DFT results

Compound & Space group & System & Functional & Remark & Total magnetic moment per cell [μB] & Maximum local spin moment [μB] \\
\hline
tetragonal Ba1 Li2 Nb2 O7 & I4/mmm & neutral niobium-on-lithium antisite, cell size N$_{atoms}$ = 24 & r²SCAN & doubtful: the moment doesn't fit the electron count, so bands are partly filled on this k-mesh & 0.751 & 0.273 \\